| Compound | System | Functional | Vibrational frequency of Cl in the fixed host (lowest of three modes) [cm⁻¹] | Vibrational frequency of Cl in the fixed host (middle of three modes) [cm⁻¹] | Vibrational frequency of Cl in the fixed host (highest of three modes) [cm⁻¹] |
|---|---|---|---|---|---|
| atomic Cl adsorbate on the CoSi2 (110) facet terminated by both Co and Si | 1.2 Cl atoms per nm², energetically preferred site | rev-vdW-DF2 | 107 | 123 | 249 |